First-principles data

* a regular Si-N bond near the interface of Si3N4 on Si(001), 0.5 Å into the Si from interface 1, total charge 0, reaction: among the atoms of Si-N + HF, a step that breaks F-H and forms Si-F and N-H: r2SCAN meta-GGA (remark: one path at one site in one model; a more direct path may be much lower; not checked against measurements) apparent reaction barrier measured from the isolated neutral site and gaseous HF 0.51 eV
* V_O near the interfaces of SiO2 on polar-terminated GaN, 1.1 Å into the amorphous SiO2 from interface 2, the N face, (000-1), of GaN against SiO2, total charge 0, reaction: Si-Si + HF → Si-F + H-Si: HISS (remark: one path at one site in one model; more than one step, with one saddle converged; not checked against measurements) apparent reaction barrier measured from the isolated neutral site and gaseous HF 1.81 eV